First-principles data

With r2SCAN+D4, we obtain for cubic ZnO₂ (-0.5% equibiaxial strain in (110)) a static dielectric constant of 9.6.

As measured, unstrained KNbO3 (perovskite, Amm2) has a static permittivity of 700 (298 K). Calculations on rhombohedral KNbO₃ (+1% equibiaxial strain in (0001)) with PBEsol yield a static dielectric constant of 38.2.

With r2SCAN, we obtain for Sn2CN4 (space group Aea2) (+2.4% uniaxial strain along [001], other dimensions held) a static dielectric constant of 11.1.

With r2SCAN, we obtain for monoclinic Cd₂BeZnS₃Se (space group Pm) a static dielectric constant of 9.3.

Calculations on Na2PbSnCl6 (space group R3) (-3% uniaxial strain along [0001], other dimensions held) with PBEsol yield a static dielectric constant of 17.6.

With r2SCAN, we obtain for thortveitite-type In₂Si₂O₇ a static dielectric constant of 8.7.

With PBEsol, we obtain for tetragonal TlSb₂O₄Br (space group P4/mmm) a static dielectric constant of 32.2.

Calculations on triclinic lanthanum lutetium tungsten oxide LaLu₅WO₁₂ (space group P1) with PBEsol yield a static dielectric constant of 24.6.

With PBEsol, we obtain for trigonal Ba₂SH₂ (space group P3̄m1) (under 8 GPa pressure) a static dielectric constant of 9.5.

With r2SCAN, we obtain for rhombohedral ordered Al₁.₅Ga₀.₅S₁.₅Se₁.₅ (space group R3) a static dielectric constant of 18.6.

Calculations on triclinic InB₄PSb₃As (space group P1) with PBEsol (remark: doubtful) yield a static dielectric constant of 15.5.

With r2SCAN+D3(BJ), we obtain for tetragonal InGaAlBP₄ (space group I4̄) a static dielectric constant of 11.3.

Calculations on rhombohedral Cs₂SN₂ (space group R3̄m) with PBEsol (remark: doubtful) yield a static dielectric constant of 13.8.

With PBEsol, we obtain for InAu2AsS4 (space group P1) (at 4 GPa) (remark: doubtful) a static dielectric constant of 21.1.

Calculations on RbLi2InBr5Cl (space group P1) with r2SCAN yield a static dielectric constant of 7.1.

Calculations on rhombohedral magnesium sulfide MgS₂ (space group R3̄m) with PBEsol (remark: doubtful: it relaxed to a cell whose proportions differ from the given one's by over 8%) yield a static dielectric constant of 9.2.

When SrZrO3 (Pnma) is measured, the static permittivity is 30 (ceramic, at 7 GHz). Calculations on monoclinic strontium zirconium oxide SrZrO₃ (space group P2₁/m) with r2SCAN+D3(BJ)-ATM yield a static dielectric constant of 7.8.

Measurements on HfO2 (phase not stated) find a static permittivity of 25 (bulk value). Calculations on orthorhombic hafnium oxide HfO₂ (space group Pmn2₁) with r2SCAN+D3(BJ)-ATM yield a static dielectric constant of 20.2.

With PBEsol, we obtain for cubic SrGeF₆ (space group Fm3̄m) (+1.2% equibiaxial strain in (111)) a static dielectric constant of 4.7.

With PBEsol, we obtain for monoclinic lithium cadmium indium selenide LiCdInSe₃ (space group Cm) (+2.4% equibiaxial strain in (001)) (remark: doubtful) a static dielectric constant of 10.2.

With PBEsol, we obtain for monoclinic cadmium lead selenide CdPbSe₂ (space group C2/m) (remark: doubtful) a static dielectric constant of 88.3.

With PBEsol, we obtain for monoclinic ordered Sr₂OI₀.₅Br₁.₅ (space group Cm) a static dielectric constant of 10.8.

Experimentally, unstrained Bi2Se3 (R-3m) has a static permittivity of 96 (in the basal plane, 298 K, from oscillator fit, free-carrier term separated, infrared reflectance). Calculations on rhombohedral bismuth selenide Bi₂Se₃ (space group R3̄c) (at the lattice parameters of Bi₂S₃) with r2SCAN (remark: doubtful) yield a static dielectric constant of 42.7.

Experiment gives unstrained BP (zincblende, F-43m) a static permittivity of 11 (300 K). Calculations on wurtzite BP (space group P6₃mc) (uniaxial strain ε = -3.6% along [0001]) with PBEsol yield a static dielectric constant of 9.5.